| compound | space group | system | theory | result |
|---|---|---|---|---|
| delafossite YCuO2 | R-3m | +1% uniaxial strain along [11-20] | LDA | volume 14.8 Å³ per atom |
| ZrSiC2 | P3m1 | at 10 GPa | r²SCAN | computed band gap 1.01 eV |